First-principles data

Q: What does r2SCAN give for Ga<sub>5</sub>Hf<sub>3</sub> [No. 63]?
A: The cell volume per atom is 17.2 Å3/atom.

Task: estimate the r2SCAN+rVV10 result for CdInPS [No. 160].
Answer: cell volume per atom 25.3 Å3/atom

Task: estimate the r2SCAN+rVV10 result for Sr2MgAg3Bi4 [P-4m2].
Answer: cell volume per atom 28.4 Å3/atom

Task: estimate the r2SCAN result for Ir<sub>2</sub>Rh [No. 139].
Answer: cell volume per atom 14.0 Å3/atom

Q: What does r2SCAN give for BPt<sub>2</sub>Rh<sub>4</sub>Sc<sub>2</sub> [No. 139]?
A: The cell volume per atom is 14.3 Å3/atom.

Task: estimate the r2SCAN+U result for Al<sub>2</sub>MgO<sub>6</sub>V [No. 1].
Answer: cell volume per atom 9.2 Å3/atom

Q: What does r2SCAN give for Cu<sub>6</sub>NbO<sub>8</sub> [No. 97]?
A: The cell volume per atom is 12.7 Å3/atom.

Task: estimate the r2SCAN+U result for O<sub>7</sub>Rb<sub>3</sub>U<sub>2</sub> [No. 63].
Answer: cell volume per atom 17.9 Å3/atom

Q: What does r2SCAN give for OsPZr [No. 189]?
A: The cell volume per atom is 15.3 Å3/atom.

Task: estimate the r2SCAN result for CoGeHf<sub>2</sub> [No. 38].
Answer: cell volume per atom 17.3 Å3/atom

Q: What does r2SCAN+rVV10 give for AgBr<sub>6</sub>Na<sub>2</sub>Tl [No. 146]?
A: The cell volume per atom is 28.8 Å3/atom.

Task: estimate the r2SCAN result for CrIn<sub>2</sub>NpO<sub>8</sub> [No. 65].
Answer: cell volume per atom 12.3 Å3/atom

Task: estimate the r2SCAN result for BaLa<sub>4</sub>Mg<sub>5</sub> [No. 123].
Answer: cell volume per atom 33.4 Å3/atom

Q: What does r2SCAN+rVV10 give for Bi<sub>2</sub>Cs<sub>3</sub>Te<sub>6</sub>U [No. 12]?
A: The cell volume per atom is 40.9 Å3/atom.

Q: What does r2SCAN give for Ni4GaB [Immm]?
A: The cell volume per atom is 10.2 Å3/atom.

Task: estimate the r2SCAN+U result for Cr<sub>3</sub>Li<sub>5</sub>O<sub>16</sub>P<sub>4</sub> [No. 1].
Answer: cell volume per atom 10.6 Å3/atom

Task: estimate the r2SCAN result for Y3PdPt2In3 [P-62m].
Answer: cell volume per atom 21.6 Å3/atom

Q: What does r2SCAN give for AgAuIn<sub>3</sub>PtY<sub>3</sub> [No. 174]?
A: The cell volume per atom is 22.4 Å3/atom.

Q: What does r2SCAN give for CoNiPt<sub>2</sub> [No. 65]?
A: The cell volume per atom is 13.3 Å3/atom.

Q: What does r2SCAN+rVV10 give for RbSrInCl6 [P-31c]?
A: The cell volume per atom is 32.6 Å3/atom.

Q: What does r2SCAN give for CoFe<sub>3</sub>Ni<sub>2</sub> [No. 65]?
A: The cell volume per atom is 11.4 Å3/atom.

Q: What does r2SCAN give for CuLuSe<sub>3</sub>Sr [No. 63]?
A: The cell volume per atom is 23.8 Å3/atom.

Task: estimate the r2SCAN+rVV10 result for B<sub>2</sub>CuF<sub>8</sub> [No. 12].
Answer: cell volume per atom 11.4 Å3/atom

Task: estimate the r2SCAN+rVV10 result for AuCs<sub>3</sub>Po [No. 176].
Answer: cell volume per atom 47.7 Å3/atom